Computed values

crystal; case; theory; remark; Re 4f BE shift referenced to the rhenium-on-molybdenum defect with charge +1 [eV]; initial-state contribution to the Re 4f core-level shift relative to substitutional Re on the Mo site in charge state +1 [eV]; final-state component of the Re 4f CLS (vs. Re_Mo with q = +1) [eV]
2H-MoS2; phosphorus–rhenium defect pair (PS–ReMo), 2H polytype, at the measured lattice, charge 0, atom: Re with 5 S at 2.37 to 2.39 Å and 1 P at 2.42 Å, part of the defect; r2SCAN ΔSCF; "such values missed their lab check, which had only other elements; the frozen core may make Re's shifts too large"; -0.69; -0.72; 0.03